Relaxed structures from a DFT study of the reaction O-H* + O-GaEt2* → (O)2GaEt* + C2H6 (later ligand exchange; following O-H* + GaEt3 → O-GaEt2* + C2H6; the grafted Ga is bonded to two O of the surface) on amorphous InGaZnO4 with 6.9 OH per nm²

They can include metastable forms and reference structures, such as a clean host or a free molecule. Learned potentials proposed many of the starting structures, and made any amorphous part.

A slab (C2Ga13H17In12O55Zn12), relaxed in r2SCAN+rVV10 with the first 49 atoms held:
111
Lattice="10.829 0 0 0.3179 10.7511 0 0 0 27.5" pbc="T T F"
H 6.159 1.301 6.038
H 9.985 6.903 6
O 6.706 1.677 6.732
H 1.831 8.44 6.737
O 10.09 6.826 6.95
O 8.868 9.608 7.05
H 6.772 5.285 7.134
O 2.513 8.651 7.381
H 3.297 10.146 7.561
Zn 3.717 7.121 7.902
Zn 6.086 3.032 8.03
O 6.423 4.947 7.963
O 2.601 5.678 8.016
In 7.698 0.346 8.124
Zn 0.766 6.134 8.088
Ga 9.493 8.29 8.071
O 3.888 10.652 8.162
O 5.386 7.717 8.442
O 4.489 2.702 9.114
O 0.259 7.92 9.051
O 1.716 3.176 9.243
Zn 1.709 9.127 9.236
Ga 4.83 9.322 9.173
O 7.258 2.042 9.269
In 2.622 1.39 9.402
H 9.552 5.044 9.396
O 10.501 5.272 9.447
O 6.345 10.305 9.376
O 8.415 7.617 9.45
In 3.377 4.463 9.578
In 6.727 6.307 9.645
O 9.246 10.389 9.787
O 0.994 0.127 9.881
O 3.435 8.629 10.243
In 5.629 1.426 10.6
O 8.09 4.944 10.619
O 4.987 5.459 10.582
Ga 10.218 0.599 10.681
O 9.913 2.411 10.734
Zn 8.079 2.971 10.749
In 10.23 7.105 10.838
In 7.68 9.351 10.783
In 0.573 3.853 10.89
O 3.678 0.929 11.12
O 2.184 5.177 11.183
Zn 4.381 7.154 11.381
O 6.287 7.765 11.385
O 6.467 2.804 11.964
Zn 2.419 8.977 11.968
O 0.548 8.53 11.875
O 6.541 0.044 11.975
O 1.498 2.307 12.099
O 10.397 5.552 12.187
Zn 5.739 4.568 12.268
Ga 8.685 5.006 12.441
O 9.909 0.378 12.512
O 8.742 8.334 12.487
Ga 2.85 1.177 12.86
O 3.293 7.323 12.909
Ga 7.081 7.556 13.069
Ga 10.258 9.377 13.066
O 7.209 5.741 13.245
In 2.464 5.374 13.274
O 3.015 10.103 13.334
O 8.916 3.421 13.351
In 10.722 2.206 13.462
In 6.481 1.146 13.641
O 4.353 4.529 13.605
O 4.392 1.57 13.891
Zn 4.103 8.624 14.172
O 0.999 4.141 14.347
O 6.023 8.388 14.286
O 1.577 1.355 14.486
Ga 4.675 3.163 14.757
O 10.782 9.639 14.8
O 6.516 2.776 15.011
Ga 8.294 3.299 15.107
O 7.763 10.638 15.067
Zn 1.886 10.276 15.198
O 9.706 2.077 15.439
O 2.383 6.077 15.44
Ga 0.692 5.355 15.724
H 2.544 7.028 15.657
Zn 9.21 0.284 15.766
O 10.266 6.637 15.752
O 2.959 8.709 15.77
Ga 6.856 9.179 15.755
In 1.404 2.506 16.177
O 3.482 3.343 16.199
Zn 10.149 8.463 16.206
H 3.363 4.297 16.348
O 8.444 4.511 16.424
O 8.108 7.986 16.359
H 3.57 8.966 16.484
Ga 8.697 6.321 16.811
O 5.442 9.57 16.824
O 1.476 0.602 17.028
O 0.545 4.136 17.13
H 5.493 10.436 17.236
O 10.094 10.02 17.374
H 7.751 1.701 17.545
H 0.74 0.3 17.579
Ga 9.649 4.144 18.019
H 9.456 9.919 18.087
O 9.306 5.878 18.451
C 7.867 1.922 18.611
H 10.03 1.739 18.687
C 9.257 2.47 18.941
H 7.08 2.636 18.863
H 7.657 0.999 19.163
H 9.345 2.654 20.015

A slab (C2Ga13H17In12O55Zn12), relaxed in r2SCAN+rVV10 with the first 49 atoms held:
111
Lattice="10.829 0 0 0.3179 10.7511 0 0 0 27.5" pbc="T T F"
H 6.159 1.301 6.038
H 9.985 6.903 6
O 6.706 1.677 6.732
H 1.831 8.44 6.737
O 10.09 6.826 6.95
O 8.868 9.608 7.05
H 6.772 5.285 7.134
O 2.513 8.651 7.381
H 3.297 10.146 7.561
Zn 3.717 7.121 7.902
Zn 6.086 3.032 8.03
O 6.423 4.947 7.963
O 2.601 5.678 8.016
In 7.698 0.346 8.124
Zn 0.766 6.134 8.088
Ga 9.493 8.29 8.071
O 3.888 10.652 8.162
O 5.386 7.717 8.442
O 4.489 2.702 9.114
O 0.259 7.92 9.051
O 1.716 3.176 9.243
Zn 1.709 9.127 9.236
Ga 4.83 9.322 9.173
O 7.258 2.042 9.269
In 2.622 1.39 9.402
H 9.552 5.044 9.396
O 10.501 5.272 9.447
O 6.345 10.305 9.376
O 8.415 7.617 9.45
In 3.377 4.463 9.578
In 6.727 6.307 9.645
O 9.246 10.389 9.787
O 0.994 0.127 9.881
O 3.435 8.629 10.243
In 5.629 1.426 10.6
O 8.09 4.944 10.619
O 4.987 5.459 10.582
Ga 10.218 0.599 10.681
O 9.913 2.411 10.734
Zn 8.079 2.971 10.749
In 10.23 7.105 10.838
In 7.68 9.351 10.783
In 0.573 3.853 10.89
O 3.678 0.929 11.12
O 2.184 5.177 11.183
Zn 4.381 7.154 11.381
O 6.287 7.765 11.385
O 6.467 2.804 11.964
Zn 2.419 8.977 11.968
O 0.548 8.53 11.874
O 6.544 0.046 11.975
O 1.497 2.305 12.097
O 10.396 5.55 12.186
Zn 5.739 4.569 12.269
Ga 8.685 5.003 12.445
O 9.907 0.378 12.512
O 8.742 8.334 12.486
Ga 2.849 1.178 12.86
O 3.292 7.323 12.907
Ga 7.081 7.555 13.069
Ga 10.258 9.376 13.063
O 7.209 5.742 13.246
In 2.465 5.374 13.272
O 3.013 10.104 13.333
O 8.916 3.425 13.366
In 10.721 2.208 13.462
In 6.483 1.151 13.64
O 4.354 4.53 13.607
O 4.392 1.571 13.891
Zn 4.1 8.626 14.171
O 0.998 4.135 14.341
O 6.018 8.39 14.279
O 1.576 1.354 14.486
Ga 4.675 3.163 14.759
O 10.779 9.635 14.798
O 6.516 2.779 15.014
Ga 8.297 3.294 15.126
O 7.757 10.64 15.07
Zn 1.881 10.277 15.198
O 9.708 2.069 15.444
O 2.372 6.085 15.428
H 2.532 7.036 15.644
Ga 0.685 5.355 15.711
O 10.246 6.627 15.713
Ga 6.848 9.178 15.749
Zn 9.21 0.274 15.758
O 2.951 8.709 15.767
In 1.398 2.508 16.176
O 3.48 3.336 16.201
Zn 10.141 8.449 16.194
O 8.098 7.978 16.343
H 3.366 4.288 16.365
O 8.442 4.494 16.458
H 3.562 8.958 16.483
Ga 8.69 6.315 16.794
O 5.435 9.56 16.823
O 1.463 0.603 17.027
O 0.553 4.147 17.126
H 5.468 10.438 17.212
O 10.083 10.003 17.369
H 0.727 0.311 17.585
Ga 9.674 4.179 18.051
H 9.452 9.883 18.086
H 9.178 1.746 18.313
O 9.334 5.923 18.435
C 9.403 2.526 19.047
H 0.68 1.996 19.32
H 8.506 2.649 19.657
C 10.598 2.119 19.911
H 10.417 1.169 20.423
H 10.812 2.867 20.677

A slab (C2Ga13H17In12O55Zn12), relaxed in r2SCAN+rVV10 with the first 49 atoms held:
111
Lattice="10.829 0 0 0.3179 10.7511 0 0 0 27.5" pbc="T T F"
H 6.159 1.301 6.038
H 9.985 6.903 6
O 6.706 1.677 6.732
H 1.831 8.44 6.737
O 10.09 6.826 6.95
O 8.868 9.608 7.05
H 6.772 5.285 7.134
O 2.513 8.651 7.381
H 3.297 10.146 7.561
Zn 3.717 7.121 7.902
Zn 6.086 3.032 8.03
O 6.423 4.947 7.963
O 2.601 5.678 8.016
In 7.698 0.346 8.124
Zn 0.766 6.134 8.088
Ga 9.493 8.29 8.071
O 3.888 10.652 8.162
O 5.386 7.717 8.442
O 4.489 2.702 9.114
O 0.259 7.92 9.051
O 1.716 3.176 9.243
Zn 1.709 9.127 9.236
Ga 4.83 9.322 9.173
O 7.258 2.042 9.269
In 2.622 1.39 9.402
H 9.552 5.044 9.396
O 10.501 5.272 9.447
O 6.345 10.305 9.376
O 8.415 7.617 9.45
In 3.377 4.463 9.578
In 6.727 6.307 9.645
O 9.246 10.389 9.787
O 0.994 0.127 9.881
O 3.435 8.629 10.243
In 5.629 1.426 10.6
O 8.09 4.944 10.619
O 4.987 5.459 10.582
Ga 10.218 0.599 10.681
O 9.913 2.411 10.734
Zn 8.079 2.971 10.749
In 10.23 7.105 10.838
In 7.68 9.351 10.783
In 0.573 3.853 10.89
O 3.678 0.929 11.12
O 2.184 5.177 11.183
Zn 4.381 7.154 11.381
O 6.287 7.765 11.385
O 6.467 2.804 11.964
Zn 2.419 8.977 11.968
O 0.548 8.53 11.875
O 6.542 0.045 11.976
O 1.497 2.306 12.098
O 10.396 5.551 12.186
Zn 5.74 4.569 12.268
Ga 8.685 5.005 12.442
O 9.908 0.378 12.512
O 8.741 8.334 12.487
Ga 2.849 1.177 12.86
O 3.293 7.324 12.908
Ga 7.081 7.555 13.069
Ga 10.258 9.376 13.066
O 7.209 5.741 13.245
In 2.465 5.374 13.273
O 3.013 10.103 13.334
O 8.916 3.422 13.356
In 10.721 2.207 13.463
In 6.481 1.147 13.642
O 4.354 4.53 13.605
O 4.392 1.571 13.891
Zn 4.101 8.626 14.172
O 0.998 4.139 14.342
O 6.021 8.387 14.284
O 1.576 1.354 14.486
Ga 4.676 3.164 14.757
O 10.778 9.637 14.8
O 6.516 2.777 15.013
Ga 8.294 3.298 15.114
O 7.756 10.638 15.073
Zn 1.88 10.278 15.202
O 9.705 2.074 15.442
O 2.378 6.082 15.433
H 2.537 7.033 15.649
Ga 0.688 5.357 15.715
O 10.258 6.634 15.744
Zn 9.207 0.281 15.763
O 2.953 8.71 15.768
Ga 6.851 9.175 15.755
In 1.404 2.507 16.177
O 3.482 3.341 16.199
Zn 10.142 8.459 16.204
H 3.365 4.294 16.354
O 8.446 4.505 16.436
O 8.102 7.981 16.358
H 3.564 8.961 16.484
Ga 8.693 6.317 16.811
O 5.435 9.56 16.825
O 1.464 0.606 17.032
O 0.55 4.142 17.124
H 5.467 10.439 17.211
O 10.091 10.017 17.371
H 0.716 0.313 17.573
Ga 9.664 4.153 18.03
H 9.47 9.915 18.099
H 8.719 1.865 18.343
O 9.312 5.887 18.452
C 9.326 2.497 19.001
H 10.276 1.972 19.14
H 7.665 3.226 20.21
C 8.62 2.715 20.341
H 8.422 1.767 20.848
H 9.221 3.328 21.013

A slab (C2Ga13H17In12O55Zn12), relaxed in r2SCAN+rVV10 with the first 49 atoms held:
111
Lattice="10.829 0 0 0.3179 10.7511 0 0 0 27.5" pbc="T T F"
H 6.159 1.301 6.038
H 9.985 6.903 6
O 6.706 1.677 6.732
H 1.832 8.44 6.737
O 10.09 6.826 6.95
O 8.868 9.608 7.05
H 6.772 5.285 7.134
O 2.513 8.651 7.381
H 3.297 10.146 7.561
Zn 3.717 7.121 7.902
Zn 6.086 3.032 8.03
O 6.423 4.947 7.963
O 2.601 5.678 8.016
In 7.698 0.346 8.124
Zn 0.766 6.134 8.088
Ga 9.493 8.29 8.071
O 3.888 10.652 8.162
O 5.386 7.717 8.442
O 4.489 2.702 9.114
O 0.259 7.92 9.051
O 1.716 3.176 9.243
Zn 1.709 9.127 9.236
Ga 4.83 9.322 9.173
O 7.258 2.042 9.269
In 2.622 1.39 9.402
H 9.552 5.044 9.396
O 10.501 5.272 9.447
O 8.415 7.617 9.45
O 6.345 10.305 9.376
In 3.377 4.463 9.578
In 6.727 6.307 9.645
O 9.246 10.39 9.787
O 0.994 0.127 9.881
O 3.435 8.628 10.243
In 5.629 1.426 10.6
O 8.09 4.944 10.619
O 4.987 5.459 10.582
Ga 10.218 0.599 10.681
O 9.913 2.411 10.734
Zn 8.079 2.971 10.749
In 10.23 7.105 10.838
In 7.68 9.351 10.783
In 0.573 3.853 10.89
O 3.678 0.929 11.12
O 2.184 5.177 11.183
Zn 4.381 7.154 11.381
O 6.286 7.765 11.385
O 6.467 2.804 11.964
Zn 2.419 8.978 11.968
O 0.576 8.499 11.891
O 6.599 0.091 11.96
O 1.566 2.39 12.181
O 10.403 5.541 12.19
Zn 5.719 4.588 12.289
Ga 8.694 4.975 12.43
O 8.781 8.335 12.374
O 10.001 0.359 12.519
Ga 2.921 1.204 12.899
O 3.241 7.261 12.928
Ga 7.164 7.541 13.141
Ga 10.264 9.349 13.066
In 2.404 5.318 13.218
O 7.192 5.698 13.204
O 8.968 3.34 13.265
O 2.992 10.116 13.353
In 10.782 2.154 13.499
In 6.561 1.292 13.573
O 4.329 4.583 13.67
O 4.471 1.666 13.906
O 5.914 8.563 14.13
Zn 4.02 8.571 14.181
O 1.081 4.291 14.435
O 1.648 1.376 14.559
Ga 4.797 3.255 14.824
O 10.729 9.591 14.82
O 7.477 0.055 14.986
O 6.652 2.918 15.021
O 8.217 7.729 15.017
Ga 8.438 3.355 15.065
Zn 1.785 10.237 15.14
Ga 7.106 9.193 15.374
O 9.745 2.076 15.452
O 9.125 4.942 15.738
O 2.793 8.565 15.716
H 1.447 7.227 15.843
Zn 9.246 0.287 15.859
Ga 0.209 5.028 15.903
O 0.544 6.853 15.895
Zn 10.07 8.253 16.183
In 1.589 2.429 16.315
O 3.725 3.114 16.346
Ga 7.977 6.311 16.273
O 6.297 5.662 16.456
H 3.162 8.706 16.593
H 3.782 3.88 16.929
O 1.484 0.44 17.03
H 5.829 6.191 17.11
O 6.631 9.1 17.193
O 0.849 4.021 17.254
O 9.554 9.81 17.315
H 6.157 9.889 17.479
O 8.844 7.207 17.602
H 0.813 0.212 17.684
Ga 8.352 8.841 18.312
H 5.849 8.141 19.984
C 7.805 9.097 20.159
H 7.43 10.117 20.278
H 7.133 7.05 20.488
C 6.756 8.069 20.59
H 8.697 9.025 20.785
H 6.461 8.21 21.632

A slab (C2Ga13H17In12O55Zn12), relaxed in r2SCAN+rVV10 with the first 49 atoms held:
111
Lattice="10.829 0 0 0.3179 10.7511 0 0 0 27.5" pbc="T T F"
H 6.159 1.301 6.038
H 9.985 6.903 6
O 6.706 1.677 6.732
H 1.831 8.44 6.737
O 10.09 6.826 6.95
O 8.868 9.608 7.05
H 6.772 5.285 7.134
O 2.513 8.651 7.381
H 3.297 10.146 7.561
Zn 3.717 7.121 7.902
Zn 6.086 3.032 8.03
O 6.423 4.947 7.963
O 2.601 5.678 8.016
In 7.698 0.346 8.124
Zn 0.766 6.134 8.088
Ga 9.493 8.29 8.071
O 3.888 10.652 8.162
O 5.386 7.717 8.442
O 4.489 2.702 9.114
O 0.259 7.92 9.051
O 1.716 3.176 9.243
Zn 1.709 9.127 9.236
Ga 4.83 9.322 9.173
O 7.258 2.042 9.269
In 2.622 1.39 9.402
H 9.552 5.044 9.396
O 10.501 5.272 9.447
O 6.345 10.305 9.376
O 8.415 7.617 9.45
In 3.377 4.463 9.578
In 6.727 6.307 9.645
O 9.246 10.389 9.787
O 0.994 0.127 9.881
O 3.435 8.629 10.243
In 5.629 1.426 10.6
O 8.09 4.944 10.619
O 4.987 5.459 10.582
Ga 10.218 0.599 10.681
O 9.913 2.411 10.734
Zn 8.079 2.971 10.749
In 10.23 7.105 10.838
In 7.68 9.351 10.783
In 0.573 3.853 10.89
O 3.678 0.929 11.12
O 2.184 5.177 11.183
Zn 4.381 7.154 11.381
O 6.287 7.765 11.385
O 6.467 2.804 11.964
Zn 2.419 8.977 11.968
O 0.569 8.509 11.879
O 6.572 0.07 11.97
O 1.555 2.357 12.123
O 10.378 5.559 12.202
Zn 5.707 4.572 12.279
Ga 8.679 4.966 12.44
O 8.769 8.333 12.423
O 9.967 0.373 12.52
Ga 2.911 1.201 12.864
O 3.265 7.296 12.919
Ga 10.262 9.367 13.041
Ga 7.14 7.537 13.082
O 8.897 3.304 13.234
O 7.199 5.716 13.229
In 2.398 5.351 13.302
O 3.065 10.104 13.323
In 10.773 2.225 13.463
In 6.53 1.251 13.597
O 4.322 4.547 13.625
O 4.447 1.621 13.908
Zn 4.138 8.596 14.126
O 6.032 8.472 14.202
O 0.874 4.2 14.333
O 1.632 1.347 14.47
Ga 4.71 3.217 14.82
O 10.86 9.605 14.764
O 7.498 0 15
O 6.589 2.88 15.041
Ga 8.383 3.285 15.041
Zn 1.925 10.239 15.103
O 9.776 2.077 15.437
O 8.435 7.862 15.389
O 2.299 6.049 15.534
Ga 7.114 9.15 15.546
Zn 9.277 0.281 15.714
H 2.495 7.013 15.666
O 2.972 8.654 15.721
O 9.104 4.779 15.751
Ga 0.218 5.108 15.827
Zn 10.351 8.393 16.141
In 1.617 2.375 16.216
O 3.568 3.353 16.246
Ga 8.566 6.369 16.502
H 3.405 8.823 16.565
O 10.468 6.636 16.727
O 1.53 0.447 17.004
Ga 2.891 4.945 17.008
O 1.145 4.14 17.157
O 6.277 9.096 17.154
O 10.012 9.964 17.301
H 0.754 0.197 17.527
H 6.139 9.961 17.551
O 7.269 6.285 17.719
H 6.85 7.155 17.803
H 4.409 7.682 17.924
H 9.36 9.875 18.002
H 4.797 5.333 18.572
C 3.77 5.707 18.565
H 2.752 7.646 18.565
C 3.758 7.231 18.675
H 3.257 5.254 19.418
H 4.137 7.554 19.648
